According to PET-OMat-S (machine-learned potential), Mo_Zr in orthorhombic ordered Zr0.25Ti0.75N (space group Cmmm) (1 out of 4) has a substitutional energy of 2.59 eV.
According to DFT (PBEsol), neutral V_Si in rhombohedral Ti2Pt2GeSi (space group R3m) (24-atom cell, μ_i = μ_i(pure element)) has an E_form of 4.30 eV.
According to DFT (r2SCAN), neutral As_Ga in rhombohedral InGaNAs (space group R3m) (calculated in a cell of 28 atoms) has a N(E) within ~0.4 eV of E_F of 0.143 states/eV per atom.
At the DFT (LDA) level, neutral V_As (site 1 of 2) in rhombohedral ordered GaP0.5As0.5 (space group R3m) (calculated in a cell of 32 atoms) shows an average outward relaxation of the first-neighbor shell around the defect of -0.162 Å and a largest host-atom relaxation distance of 0.213 Å.
According to DFT (r2SCAN), hexagonal HfRe2 (10-10) (space group P63/mmc) (4.5-Å-thick slab) has an E_vac − E_F of 4.13 eV.
According to DFT (PBEsol), Ti4AgCu (space group P4/mmm) has a formation energy per atom of -0.10 eV/atom.
At the DFT (LDA) level, a film with its surfaces parallel to the (001) planes of molybdenum disilicide (MoSi2) (thickness: approx. 8 Å) shows an E_vac − E_F of 4.59 eV.
According to DFT (PBE), Si_N (site 1 of 2) in trigonal In2NAs (space group P3m1) (12.5% Si doping) has a N(E) within ~0.4 eV of E_F of 0.149 states/eV per atom.
At the DFT (r2SCAN) level, Fe_Ni in trigonal RuNi2Si6 (space group P-3m1) (25% Fe doping) shows a N(E) within ~0.4 eV of E_F of 0.353 states/eV per atom.
At the MACE-MPA-0 (machine-learned potential) level, Au substituting for Pt (11-fold site) in Pt2Si (space group P31m) (1 in 18) shows a substitutional energy of 0.76 eV.
At the DFT (PBEsol) level, ThCr2Si2-type ScCo2Si2 shows a lattice parameter a of 3.735 Å, a c lattice constant of 9.552 Å, a calculated density of 5.457 g cm⁻³, an average nearest-neighbor distance ⟨d_NN⟩ of 2.358 Å and a shortest interatomic distance of 2.224 Å.
At the SevenNet-l3i5 (machine-learned potential) level, neutral V_As in tetragonal Al3As2Sb (space group I-4m2) (54-atom cell, μ_i = μ_i(pure element)) shows an E_form of 3.35 eV.
At the WC level, rhombohedral ScIn3O6 (space group R3) (remark: doubtful) shows a harmonic average of the effective mass of holes over crystal directions of 1.931 m0.
According to DFT (PBEsol), monoclinic PtPdNi2Si3Ge (space group Pm) has a N(E) within ~0.4 eV of E_F of 0.273 states/eV per atom and a mixing energy relative to PtPdNi2Si4 and PtPdNi2Ge4 in the Pm structure of -0.412 meV/atom.
According to DFT (PBE), C substituting for N (site 2 of 2) in beta-Si3N4 (space group P63/m) (1 in 16) has a cell spin magnetic moment of 1 μB and a largest atomic spin magnetic moment of 0.373 μB.
According to rev-vdW-DF2, neutral V_Nb in orthorhombic HfTaNbC3 (space group Imm2) (30-atom cell, μ_i = μ_i(pure element)) (remark: doubtful: it includes the strain energy of another functional's geometry) has an E_form of 5.60 eV.
According to DFT (r2SCAN), neutral V_Ti in tetragonal TiSi2C3 (space group I-4m2) (54-atom cell, μ_i = μ_i(pure element)) (remark: doubtful) has an E_form of 7.29 eV.
According to rVV10, cubic Hf2RuNi (110) (space group Fm-3m) (9.1-Å-thick slab) has a N(E) within ~0.2 eV of E_F of 0.747 states/eV per atom.
At the DFT (r2SCAN) level, neutral Ta_Si (next to 3 Mo, 5 Si and 2 Ta) in monoclinic TaWMoSi6 (space group Cm) (27-atom cell, μ_i = μ_i(pure element)) shows an E_form of 2.04 eV.
According to rSCAN, CuPt-type In0.5Ga0.5P (11-20) (8.0-Å-thick slab) has an electron affinity χ of 4.04 eV.
At the DFT (PBEsol) level, a neutral Ga vacancy in GaAlSb2 (space group R3m) (28-atom cell) shows an average outward relaxation of the first-neighbor shell around the defect of -0.334 Å and a largest host-atom relaxation distance of 0.339 Å.
At the DFT (PBE) level, orthorhombic ordered Hf0.5Zr0.5Si (010) (space group Pmc21) (15.7-Å-thick slab) (remark: doubtful: it includes the strain energy of another functional's geometry) shows a specific surface energy of 2.30 J m-2.
At the DFT (PBEsol) level, neutral Te_Bi in a sheet of BiSbSeTe2 (calculated in a cell of 20 atoms) (remark: doubtful) shows an E_vac − E_F of 4.57 eV.
According to DFT (PBEsol), Bi_Se in a sheet of WSSe (14.3% Bi doping) (remark: doubtful) has an E_vac − E_F of 4.66 eV.
At the DFT (PBEsol) level, the (11-20) surface of Mg2ZnO3 (space group P-3m1) (6.0 Å film) shows an electron affinity χ of 3.47 eV.
At the DFT (r2SCAN) level, neutral Cu_i in trigonal ordered GaAs0.5Sb0.5 (space group P3m1) (36-atom cell, μ_i = μ_i(pure element)) shows an E_form of 1.68 eV.
At the PW91 level, PtSeTe (space group P-3m1) (remark: doubtful: it includes the strain energy of another functional's geometry) shows a formation energy per atom of -0.35 eV/atom.
At the DFT (PBEsol) level, rhombohedral CdPb (11-20) (space group R-3m) (6.8-Å-thick slab) shows a N(E) within ~0.2 eV of E_F of 0.454 states/eV per atom.
According to hybrid DFT (HSE06), the (100) facet of monoclinic silicon carbide (SiC) (space group C2/m) (10.0-Å-thick slab) has an electron affinity χ of 3.09 eV. Experiment gives SiC (4H, P63mc) an electron affinity of 3.6 eV (300 K).
At the DFT (PBEsol) level, tetragonal Fe2CoNi2 (space group I4/mmm) shows a lattice parameter a of 2.465 Å and a c lattice constant of 17.54 Å.
At the PET-OMat-S+D3(BJ) (machine-learned potential) level, monoclinic Cd2HgCl6 (space group C2/m) shows a bulk elastic modulus of 21 GPa.
According to DFT (r2SCAN), P_Ge in trigonal Si2CGe (space group P3m1) (1 out of 9) has a substitutional energy of -0.74 eV.